DFT results

Within r2SCAN+rVV10//rev-vdW-DF2, the reaction Co(tmeda)Cl* + Al(CH3)3Cl* → Co(tmeda)(CH3)Cl* + Al(CH3)2Cl* on Co(0001) (tmeda: tetramethylethylenediamine) (remark: the same calculation in rev-vdW-DF2 missed its lab check; a pose with a barely broken bond is lower; a bond is so stretched that an adsorbate may be little more than its pieces; its magnetic state may differ from rev-vdW-DF2's; the barrier may be far too high, as the path may not begin at the reactant's lowest pose; the path's real top is probably higher; only an estimate, as no saddle converged; a reactant or product has no intact minimum) is found to have an activation barrier with respect to the separately adsorbed reactants of 0.96 eV.
*CH2CH(CH)O + *O → *CHCH(CH)O + *OH on Ir(100) was studied in RPBE//rev-vdW-DF2, where its activation barrier with respect to the separately adsorbed reactants equals 1.09 eV.
Within optB88-vdW//rev-vdW-DF2, *CHC(CF3)O + *O → *CC(CF3)O + *OH on Rh(100) (remark: the same calculation in rev-vdW-DF2 missed its lab check) is found to have an activation barrier with respect to the separately adsorbed reactants of 0.90 eV.